DFT results

Formula; Symmetry; Case; Method; Vertical distance above the unrelaxed step edge [angstrom]; in-plane offset Δx from the unrelaxed step edge in the step-down direction [angstrom]; Closest Au-Ni contact [angstrom]
nickel; Fm-3m; Au impurity on the (111) surface, unreconstructed, with the B step (close-packed, with a triangular microfacet), on the vicinal (332) surface with terraces 11.3 Å wide, one Au per 7.3 Å of step, with Au attached to the step as an adatom; PBEsol; 0.10; 2.16; 2.55